DFT results

Crystal  Space group  Case  Functional  Remark  Result  measured
Mn3Cu3Se8  R-3m  neutral Mn-on-Cu antisite defect (4-fold site), calculated in a cell of 28 atoms  DFT-PBEsol  -  density of states within about 0.4 eV of the Fermi level 0.626 states/eV per atom; spin polarisation near the Fermi level -15.64 %; net spin moment of the cell 18.85 μB; largest spin moment on one atom 3.466 μB  -
Pt5Al  Cmmm  (010) face, 5.8 Å thick layer  hybrid DFT (HSE06)  doubtful: it includes the strain energy of another functional's geometry  surface energy 1.79 J/m²  -
La3YO6  P-6m2  -  DFT (r2SCAN)  -  calculated widest gap near the Fermi level 1.958 eV; calculated gap between filled and empty levels 1.958 eV  -
Hf3PtS8  -  neutral Hf vacancy defect (site 1 of 2) in a sheet, calculated in a cell of 36 atoms  HISS  -  ionization energy 6.91 eV  -
In4Sn3O12  P1  -  hybrid DFT (HSE06)  -  calculated band gap 2.72 eV  In4Sn3O12 (R-3): optical gap = 3.5 eV (rough estimate from transmission spectrum, degenerate n-type sputtered film, optical transmission)
Y3PtGa3Sn2  P-62m  (10-10) face, 6.3 Å thick layer  SG4  doubtful  work function 3.36 eV  -
scandium oxybromide (ScOBr)  Pmmn  free-standing 2D crystal, 1 ML  SCAN+rVV10  -  electron affinity 3.82 eV  -
Sr3IrN3  P63/m  neutral interstitial O atom, 28-atom supercell, referenced to the pure elements  DFT (r2SCAN)  -  formation energy -4.61 eV  -
full-Heusler MnCo2Ge  -  Mn-site Pt, 1 out of 8  DFT (r2SCAN)  doubtful: the average over energy may be far from the value at the Fermi level itself, and can even change the other way  density of states within about 0.4 eV of the Fermi level 0.364 states/eV per atom; spin polarisation near the Fermi level 49.39 %  -
TiMnSb  P4/nmm  -  GAM  -  lowest optical phonon at the zone centre (negative if imaginary) 114.4 cm⁻¹  -
iron monosilicide (FeSi)  Pm-3m  Fe-site Ag, 3.7% Ag-doped  hybrid DFT (HSE06)  doubtful  density of states within about 0.4 eV of the Fermi level 0.126 states/eV per atom  -
In5Sn  R32  (10-10) face, 8.2 Å thick layer  DFT-PBEsol  doubtful  density of states within about 0.2 eV of the Fermi level 0.483 states/eV per atom  -